{"formula": "InMe3 adsorbed on bare TiN(111), ending in Ti", "case": "coverage 1.08 per nm², reacted: split into InCH3 (on Ti) and 2 × CH3 (on Ti), 2 In-C bonds opened", "xc": "rev-vdW-DF2", "remark": "the program warned about an electronic state; may include a change of the slab's magnetic state", "shortest bond from adsorbate In to surface Ti [Å]": 2.87}